Simulation summary

At the PBEsol level, a (101̄0) slab of Cs₂CaCdI₆ (about 7 Å thick) shows a VBM depth below vacuum of 5.46 eV.

At the PBEsol level, the (001) facet of NiTa₂O₆ (P4₂/mnm) (9.0 Å film) shows a VBM depth below vacuum of 6.22 eV.

At the PBEsol level, the (100) surface of Ag2HgGeSe4 (I-42m) (8.8 Å film) shows a VBM depth below vacuum of 5.59 eV.

According to HISS+SOC, the (101) surface of HfO2 (P42/nmc) (11.7 Å film) has a VBM depth below vacuum of 8.39 eV.

According to PBEsol+D3(BJ), a 2D slab of o-SiP₂ (Pnma) (1 layer) has a VBM depth below vacuum of 5.67 eV.

At the MS0 level, the (001) facet of RuSeTe (P2₁3) (12.3 Å film) shows a VBM depth below vacuum of 5.09 eV.

At the HSE06 level, the (010) facet of Ba₃MgGe₂ (Ibam) (7.7 Å film) shows a VBM depth below vacuum of 1.95 eV.

According to AM05, the (100) facet of Rb₂KOCl (Cmcm) (8.2 Å film) (remark: doubtful: the pseudopotential, basis or grid may have caused an error) has a VBM depth below vacuum of 1.18 eV.

At the LDA level, a 2D slab of ordered W₀.₆Mo₀.₄S₁.₄Se₀.₆ (Cm) (2 layers) (remark: doubtful) shows a VBM depth below vacuum of 4.99 eV.

At the r2SCAN level, the (101̄0) facet of GaF₃ (R3̄c) (4.3 Å film) (remark: doubtful: the cells may differ in a second way, such as a distortion that only some of them made, so their differences needn't come from the stated change) shows a VBM depth below vacuum of 10.49 eV.

According to r2SCAN+D3(BJ), the (112̄0) facet of ordered In₀.₄Ga₀.₆As₀.₂Sb₀.₈ (R3m) (8.8 Å film) has a VBM depth below vacuum of 4.85 eV.

According to TASK, a 2D slab of GeBi₂Se₄ (R3m) (1 layer) (remark: doubtful) has a VBM depth below vacuum of 4.80 eV.